Calculated properties

compound & space group & case & experiment & theory & result \\
\hline
Ir$_2$TeS$_3$ & #62 & - & - & r²SCAN+rVV10 & B$_0$ 123 GPa \\
BaBeSiO$_2$F$_4$(001) surface & #4 & - & - & r²SCAN & E$_{surf}$ 0.04 J/m2 \\
MoFeSi(100) surface & #216 & spin-restricted & - & r²SCAN & work function Φ 4.01 eV \\
Pt$_8$GaAs(100) surface & #83 & - & - & r²SCAN+rVV10 & E$_{surf}$ 1.40 J/m2 \\
Rh$_2$AlSi$_2$ & #164 & - & - & r²SCAN & ρ 6.68 g/cm³; atomization energy per atom 5.49 eV per atom; density of states at the Fermi level 0.253 per eV per atom \\
Y$_5$V$_2$O$_{12}$ & #2 & - & - & r²SCAN+U & elongation of the Wulff shape 1.14; flatness of the Wulff construction 1.01; area fraction of the dominant facet family in the Wulff shape 22 %; ⟨γ⟩_Wulff 0.99 J/m2; ΔE$_f$ (5 nm particle) -3.404 eV per atom; sphericity (Wulff construction) 0.87 \\
AlMoS$_3$ & #148 & - & - & HSE & calculated E$_{gap}$ 0.84 eV \\
KPdNb$_7$O$_{19}$ & #7 & - & - & r²SCAN & B$_0$ 144 GPa \\
Hf$_2$Zr$_2$Hg$_2$C$_3$ & #164 & - & - & GGA-PBEsol & formation energy from the elements -0.79 eV per atom \\
Ni$_4$Cu$_2$Be$_3$Si$_3$ & #164 & - & - & r²SCAN & calculated E$_{gap}$ 0.00 eV \\
silicon disulfide & #122 & - & SiS2 (Ibam): formation enthalpy -250.6 kJ/mol (298 K) & HSE & formation energy from the elements -0.75 eV per atom \\
AgBiCu$_{23}$As$_7$S$_{32}$ & #35 & - & - & r²SCANh & calculated E$_{gap}$ 0.62 eV \\